DFT-LDA run on CoN (space group P63mc, No. 186) (remark: doubtful: it includes the strain energy of another functional's geometry) finished: ΔE relative to the ZB phase = 62.81 meV atom⁻¹
r2SCAN meta-GGA run on NiAs-type MgS finished: ΔE relative to the ZB phase = 0.070 meV atom⁻¹